First-principles data

When the initial uptake of bis(ethylcyclopentadienyl)ruthenium after the inhibitor benzaldehyde (100 Pa; a layer with a one-molecule gap in each cell wherever it stays) on bare Ru(0001) surface versus a methylated amorphous SiO₂ surface used to model SiOCH, with 2.8 Si-CH₃ and 1.4 OH per nm² (P_prec = 10 Pa) is calculated with transition-state theory on r2SCAN+rVV10 (no better than guessing on published processes) (remark: this method missed its lab check on sticking probabilities; first steps on ideal surfaces, not a film's selectivity; one patch of a glass that a learned potential made; the slab may have a lower form; this approach missed its lab check on selectivity; uptake on Ru(0001) may be too high; uptake on SiOCH is rough), the log10 of the uptake rate on Ru(0001) over that on SiOCH (250 °C) is 18.6 and the log10 of the uptake rate on Ru(0001) over that on SiOCH (350 °C) is 15.6.